Ba2MnGe2O7 (P-421m): calculated and measured properties

### Lattice constant c
| source | value | notes |
|---|---|---|
| PBE+U | 5.593 Å | calculated |
| lab | 5.53 Å | tetragonal, ceramic |

### Lattice constant a
| source | value | notes |
|---|---|---|
| PBE+U | 8.603 Å | calculated |
| lab | 8.52 Å | tetragonal, ceramic |